First-principles data

formula, space group, functional, result
La1 Ni1 Pd1 Zn1, R3m, r²SCAN, mean Bader charge (La) 1.46 e; mean Bader charge (Ni) -0.56 e; mean Bader charge (Pd) -0.93 e; mean Bader charge (Zn) 0.03 e
Ba1 F8 I2, I-4, r²SCAN, mean Bader charge (Ba) 1.79 e; mean Bader charge (I) 1.93 e; mean Bader charge (F) -0.71 e
Ir4 La2 Mg1 Sb3, P-4m2, r²SCAN, mean Bader charge (La) 1.61 e; mean Bader charge (Mg) 1.56 e; mean Bader charge (Ir) -1.33 e; mean Bader charge (Sb) 0.18 e
C10H14BrN3O2, Cc, r2SCAN+rVV10, mean Bader charge (C) 0.30 e; mean Bader charge (H) 0.31 e; mean Bader charge (O) -1.25 e; mean Bader charge (N) -1.36 e; mean Bader charge (Br) -0.73 e
Ge3 Ni1 Sm1, Cmmm, r²SCAN, mean Bader charge (Sm) 1.52 e; mean Bader charge (Ni) -0.49 e; mean Bader charge (Ge) -0.34 e
C9H10N4O2, P-1, r2SCAN+rVV10, mean Bader charge (C) 0.40 e; mean Bader charge (H) 0.10 e; mean Bader charge (O) -0.50 e; mean Bader charge (N) -0.88 e
Sc6Mo7, R-3m, r²SCAN, mean Bader charge (Sc) 1.28 e; mean Bader charge (Mo) -1.10 e
Br1 Cl3 I2 Rb6, C2/m, r2SCAN+rVV10, mean Bader charge (Rb) 0.84 e; mean Bader charge (I) -0.81 e; mean Bader charge (Br) -0.84 e; mean Bader charge (Cl) -0.86 e
B2 Ni5 Sc1, Immm, r²SCAN, mean Bader charge (Sc) 1.68 e; mean Bader charge (Ni) -0.18 e; mean Bader charge (B) -0.40 e
Ca1 In7 Pt2, I4/mmm, r²SCAN, mean Bader charge (Ca) 1.30 e; mean Bader charge (Pt) -1.29 e; mean Bader charge (In) 0.18 e
Al1 Ti3, P6_3/mmc, r²SCAN, mean Bader charge (Ti) 0.45 e; mean Bader charge (Al) -1.36 e
Fe5 Mo1 Ta6, Cmmm, r²SCAN, mean Bader charge (Ta) 0.77 e; mean Bader charge (Mo) -0.76 e; mean Bader charge (Fe) -0.78 e
La6 S2 Sb1 Te3, C2/m, r2SCAN+rVV10, mean Bader charge (La) 1.52 e; mean Bader charge (Sb) -1.76 e; mean Bader charge (Te) -1.38 e; mean Bader charge (S) -1.62 e
Se1 Zr1, Pnma, r²SCAN, mean Bader charge (Zr) 1.34 e; mean Bader charge (Se) -1.34 e
Br12 Fr5 Sb2, C2/m, r2SCAN+rVV10, mean Bader charge (Fr) 0.87 e; mean Bader charge (Sb) 1.47 e; mean Bader charge (Br) -0.61 e
Al22 Mg7 O40, Cm, r²SCAN, mean Bader charge (Mg) 1.74 e; mean Bader charge (Al) 2.58 e; mean Bader charge (O) -1.72 e
Co1 Ni2 Pt6, Fmmm, r²SCAN, mean Bader charge (Co) 0.71 e; mean Bader charge (Ni) 0.46 e; mean Bader charge (Pt) -0.27 e
Cl5 Cs1 Pu1 Rb2, Immm, r2SCAN+U, mean Bader charge (Cs) 0.90 e; mean Bader charge (Rb) 0.87 e; mean Bader charge (Pu) 1.56 e; mean Bader charge (Cl) -0.84 e
La1 Rh2 Y1, P4/mmm, r²SCAN, mean Bader charge (La) 1.30 e; mean Bader charge (Y) 1.63 e; mean Bader charge (Rh) -1.47 e
Ag3 Sb4 Sc1 Sr2, P-4m2, r2SCAN+rVV10, mean Bader charge (Sr) 1.44 e; mean Bader charge (Sc) 1.45 e; mean Bader charge (Ag) -0.34 e; mean Bader charge (Sb) -0.82 e
Bi1 Mn2 Pd9, P4/mmm, r²SCAN, mean Bader charge (Mn) 0.97 e; mean Bader charge (Pd) -0.29 e; mean Bader charge (Bi) 0.71 e
Pd1 S5 Y7, Cmcm, r²SCAN, mean Bader charge (Y) 1.60 e; mean Bader charge (Pd) -2.68 e; mean Bader charge (S) -1.71 e
ferroelectric BaAl2O4, -, r²SCAN, mean Bader charge (Ba) 1.64 e; mean Bader charge (Al) 2.56 e; mean Bader charge (O) -1.69 e
Ge5 Te6, R-3m, r2SCAN+rVV10, mean Bader charge (Ge) 0.39 e; mean Bader charge (Te) -0.32 e